When P at the Ge position (site 2 of 2) in Si$_{3}$CGe$_{2}$ (P3m1, trigonal) (12.5% P) is calculated with LDA, the density of states within about 0.4 eV of the Fermi level is 0.164 states/eV per atom.
We ran PBE+D3(BJ) on ZnTe (P6$_{4}$22, hexagonal) (remark: doubtful: it includes the strain energy of another functional's geometry) and found that its formation energy is -0.28 eV per atom. In experiments on ZnTe (zincblende (B3), F-43m), the formation enthalpy is -120 kJ/mol, or -0.624 eV/atom (298 K).
When a two-dimensional structure of α-SnS (2 layers) is calculated with rVV10, the mean distance to the nearest neighbour is 2.645 Å, the height between the outermost atoms is 8.674 Å and the mean spacing of the layers is 5.759 Å.
We ran LDA on S at the N position (next to 2 Al and 2 Ga) in Al$_{2}$GaN$_{3}$ (Cmc2$_{1}$, orthorhombic) (1 in 18) (remark: doubtful: it includes the strain energy of another functional's geometry) and found that its substitution energy is 4.02 eV.
We ran GGA-PBE on P substituting for O (site 1 of 2) in Mg2GeO4 (P-3m1) (1 in 16) and found that its mean distance from the doped site to its nearest neighbour is 2.212 Å and its change in volume per atom is 5.758 %.
We ran GGA-PBE on the BP (11$\bar{2}$0) surface (R$\bar{3}$m, rhombohedral) (9.7 Å film) and found that its electron affinity is 4.94 eV.
When Heusler SnCo$_{2}$Ti (Fm$\bar{3}$m, cubic) is calculated with GGA-PBE, the lattice constant a is 6.087 Å, the density is 8.376 g/cm³, the mean distance to the nearest neighbour is 2.636 Å and the shortest distance between two atoms is 2.636 Å. In the lab, SnCo2Ti (Fm-3m) shows a = 6.073 Å (298 K) and a density of 8.49 g/cm³ (AlCu2Mn type, X-ray density).
We ran PBE+D3(BJ) on a sheet of ZrNBr (Pmmn) (3 layers) and found that its cleavage energy is 0.26 J/m².
When a neutral N vacancy (site 2 of 2) in BN (P-6m2) (36-atom cell, N-rich) is calculated with r²SCAN (remark: doubtful: it includes the strain energy of another functional's geometry), the formation energy is 8.41 eV.
When B2 AlRh (Pm$\bar{3}$m, cubic) is calculated with PET-MAD-S 1.6 (machine-learned potential), the volume is 13.2 Å³ per atom.
We ran PBE+D3(BJ) on a neutral In vacancy (next to 2 P and 2 Sb) in In3P2Sb (I-4m2) (30-atom cell, from the pure elements) (remark: doubtful: it includes the strain energy of another functional's geometry) and found that its formation energy is 1.93 eV.
We ran r²SCAN on C40 VSi$_{2}$ (P6$_{4}$22, hexagonal) and found that its density of states within about 0.4 eV of the Fermi level is 0.438 states/eV per atom.
When Si at the Al position (site 1 of 5) in Al$_{5}$As$_{4}$Sb (R3m, rhombohedral) (1 in 20) is calculated with GGA-PBEsol (remark: doubtful: the moment doesn't fit the electron count, so bands are partly filled on this k-mesh), the theoretical gap between filled and empty levels is 0.000 eV.
We ran GGA-PBE on Ag$_{2}$LiNa$_{2}$F$_{5}$ (Imm2, orthorhombic) and found that its mean distance from Li to its 6 nearest neighbours is 2.252 Å.
When the SnGe (100) surface (Fmmm, orthorhombic) (11.0 Å film) is calculated with GGA-PBE (remark: doubtful), the density of states within about 0.2 eV of the Fermi level is 0.510 states/eV per atom.
When MgCd2Zn3O6 (P31m) is calculated with r²SCAN+D3(BJ)-ATM, the formation energy is -1.67 eV per atom.